First-principles data

Task: estimate the DFT (r2SCAN) result for the V_In–Si_In center in indium monophosphide (defect charge of -2) (remark: such values missed their lab check, which had only other elements; one k-point can split like atoms by about 0.3 eV).
Answer: initial-state P 2p BE shift vs. pristine bulk (one atom, 1.1 Å from defect center) -0.66 eV, initial-state contribution to the P 2p XPS binding-energy shift from the pristine crystal, averaged over 2 atoms 3.0 Å from the defect centre -0.99 eV, initial-state contribution to the P 2p XPS binding-energy shift from the pristine crystal, averaged over 2 atoms 3.1 Å from the defect centre -0.06 eV, initial-state contribution to the In 3d XPS binding-energy shift from the pristine crystal, averaged over 2 atoms 3.4 Å from the defect centre -0.38 eV, initial-state contribution to the In 3d XPS binding-energy shift from the pristine crystal, averaged over 2 atoms 3.5 Å from the defect centre -0.46 eV and initial-state P 2p BE shift vs. pristine bulk (one atom, 4.1 Å from defect center) -1.04 eV